Hf2Ag in I4/mmm, (001) surface, 17.7 Å film by PBEsol -> γ<sub>surf</sub> 2.97 J m⁻²
Bi3SbS2TeSe3 in Cm, sheet, 1 layer by PBEsol+D3 (remark: doubtful) -> electron affinity (EA) 5.01 eV
normal spinel Mg<sub>2</sub>SnO<sub>4</sub> by PBEsol -> formation energy per atom -2.35 eV atom⁻¹
KTiSe<sub>2</sub> in R3m, rhombohedral, (11-20) slab, 7.5 Å film by LDA -> magnetization M 0.22 Bohr magnetons per atom